Calculated properties

[B3LYP-D4/C-PCM] fifth transition state in the aqueous cleavage of the Si-N bond of Si(CH3)(NH2)2-NHSiH3 (a cluster model of SiCN) by two HF, 3 further explicit waters, etchant at 1 mol/L, its parts already together, associative path; at this point: H transfer: Si-N distance (bond to the leaving group) = 2.040 Å, magnitude of the imaginary frequency = 849 cm-1
[DD-PBE0 on HSE06 geometries] monoclinic hafnium oxide in P2₁/c, No. 14, Ba_Hf–Ta_Hf complex, charge -2, spin 1/2, about C1 symmetry, nucleus: O with 1 Ta at 2.06 Å and 2 Hf at 2.08 to 2.14 Å, 2.06 Å from the atom with the most spin: isotropic ¹⁷O hyperfine coupling a = 3.50 MHz, axial ¹⁷O hyperfine coupling b (A∥ = a + 2b) = -3.47 MHz, quadrupole coupling eQVzz/h of ¹⁷O = 2.02 MHz, net spin on the atom (in its Voronoi cell) = 0.037 electrons
[HSE06] cubic diamond (carbon), O_C defect, M_tot = 0 μ_B at q = +2, M_tot = 1 μ_B at q = +1 (remark: the carrier changes its orbital on the way; such barriers missed their lab check, and real ones can be far lower): classical capture barrier from the configuration-coordinate curves (hole capture at charge +1) = 0.00 eV
[r2SCAN on HSE06 geometries] β-gallium oxide in C2/m, No. 12, Li_Ga–V_O complex, charge -1, spin 1/2, on the O site with 3 Ga at a mean 1.91 Å and the Ga site with 6 O at a mean 2.00 Å, about C1 symmetry, nucleus: Ga with 3 O at 1.85 to 1.90 Å, with the most spin (remark: this charge is never the stable one; the isotropic part lacks core polarization; in a test radical the isotropic part was over 25% off the all-electron value): isotropic ⁶⁹Ga hyperfine coupling a = 3021 MHz, axial ⁶⁹Ga hyperfine coupling b (A∥ = a + 2b) = 84.2 MHz
[HSE06] quartz (silica) in P3₂21, No. 154, Zr_Si–Oᵢ complex, defect charge -1, electron spin 1/2, point symmetry ~C1: net spin on all the O atoms = 1.04 electrons, net spin on all the Si atoms = -0.01 electrons, net spin on all the Zr atoms = -0.02 electrons
[r2SCAN ΔSCF on r2SCAN+rVV10 geometries] clean C54 TiSi₂(001) surface, Cl atom (in Cl4Ta; bonded to Ta, and to Ti of the surface; Cl-Ta 2.43 Å, Cl-surface Ti 2.43 Å; one of 2 alike) of reacted TaCl5 (split into Cl4Ta (on Si and Ti) and Cl (on Ti)), surface coverage 0.64 nm⁻² (remark: not checked against measurements; the thin slab distorts; the surface is metastable, as it has a lower form; other products may be lower): core-level Cl 2p3/2 binding-energy shift (relative to Cl bonded to Ta in gaseous TaCl5, a mean over 5 such atoms, after adding the adsorbate-free surface's work function) = -2.81 eV, initial-state part of the Cl 2p3/2 shift (relative to Cl bonded to Ta in gaseous TaCl5, a mean over 5 such atoms, after adding the adsorbate-free surface's work function) = -0.65 eV, final-state (screening) part of the Cl 2p3/2 shift (relative to Cl bonded to Ta in gaseous TaCl5, a mean over 5 such atoms, after adding the adsorbate-free surface's work function) = -2.16 eV
[DD-r2SCAN] 4H-silicon carbide, C_Si–Fᵢ complex, at the h site of Si, total magnetic moment 0 μ_B for q = +1 and 1 μ_B for q = 0 (remark: one charge is never the lowest (negative U); such values missed their lab check): relaxation energy (charge +1, from the geometry of charge 0) = 0.60 eV, Huang Rhys factor (charge +1, from the geometry of charge 0) = 11, effective phonon energy (charge +1, along the +1/0 configuration coordinate) = 51 meV, relaxation energy (charge 0, from the geometry of charge +1) = 0.68 eV, Huang Rhys factor (charge 0, from the geometry of charge +1) = 9.9, effective phonon energy (charge 0, along the +1/0 configuration coordinate) = 64 meV
[LAK on r2SCAN geometries] amorphous indium gallium oxide with an atomic In:Ga ratio of 3:1, O atom (bonded to 3 In and 1 Ga; 3.14 Å from the defect) at interstitial H (charge -1; as a hydroxyl; nearest metals In at 2.3 Å, In at 2.4 Å, In at 2.7 Å, In at 2.9 Å and In at 2.9 Å) (remark: such values missed their lab check; a learned potential made the glass; metals trap two of the electrons, and in HSE06 such forms are almost never as stable as charge +1): quadrupole coupling C_Q of ¹⁷O = 2.66 MHz
[rev-vdW-DF2] β-Si₃N₄(0001) (NH₂: 6.0 nm⁻², NH: 6.0 nm⁻²), band of the C-C stretch of CH3 bonded to C (mixed with the C-C stretch of C bonded to three C and Ru; the lower in wavenumber of 2 such; one mode per cell) at the reacting site after the step Ru(dmbd)(CO)3 → Ru(dmbd)(CO)2* + CO (dmbd = 2,3-dimethylbutadiene), 1.5 nm² supercell (remark: not checked against measurements; the product may have lower forms): infrared intensity (per cell, field normal to the surface) = 3.1 km/mol
[r2SCAN+rVV10] Hf(NMe2)4 adsorbed on hydroxylated monoclinic ZrO2(001), with 7.5 bridging OH per nm², molecular adsorption, coverage 0.93 nm⁻² (remark: at best metastable, as a reacted form is lower in r2SCAN+rVV10): shortest bond from adsorbate N to surface Zr = 2.39 Å, shortest bond from adsorbate Hf to surface O = 2.16 Å, largest change in Hf-N bond length on adsorption = 0.305 Å, largest change in C-N bond length on adsorption = 0.032 Å, largest change in C-H bond length on adsorption = -0.012 Å
[LAK on r2SCAN geometries] amorphous In-Ga-Zn-O (In:Ga:Zn = 3:1:2), O atom (bonded to 2 In, 1 Ga and 1 Zn; 2.57 Å from the defect) at an O vacancy with one H 2.8 Å away (charge -1; as H on metal; the missing O was bonded to 2 In, 1 Ga and 1 Zn; the metals nearest to the vacant site are In at 1.5 Å, In at 2.1 Å, Zn at 2.2 Å, Ga at 2.2 Å and Ga at 3.4 Å) (remark: such values missed their lab check; a learned potential made the glass; metals trap two of the electrons, and in HSE06 such forms are almost never as stable as charge +1): quadrupole coupling C_Q of ¹⁷O = -2.47 MHz
[r2SCAN+rVV10//rev-vdW-DF2] reaction Ni(iPr-amd)2* → Ni(CH3CH(CH3)NC(CH2)NCH(CH3)CH3)(iPr-amd)* + H* on Ni/Si-terminated NiSi(111) precovered with 0.6 iPr-amd per nm², 1.54 nm² cell, iPr-amd: N,N'-diisopropylacetamidinate (remark: the same calculation in rev-vdW-DF2 missed its lab check on clean surfaces' barriers; the surface itself rearranges): activation barrier from the adsorbed reactant = 1.24 eV